Simulation summary

Task: estimate the r2SCAN+SOC result for a (311)-oriented surface of fluorite-type PtIn2 (9.6 Å slab).
Answer: WF 4.45 eV

Task: estimate the HSE result for a sheet of GdSI.
Answer: electron affinity 3.70 eV

Task: estimate the SevenNet-l3i5 (machine-learned potential) result for a neutral Ag self-interstitial in Mg5LaAg4 in P4/mmm, No. 123 (supercell size: 40 atoms, reference: pure elements) (remark: doubtful: it relaxed to a cell whose proportions differ from the given one's by over 8%).
Answer: defect formation energy 1.08 eV

Q: What does vdW-DF3-opt2 give for a (001)-oriented surface of LaNiAu2 in Cmcm, No. 63 (15.0 Å slab) (remark: doubtful: it includes the strain energy of another functional's geometry)?
A: The surface energy γ is 1.37 J/m².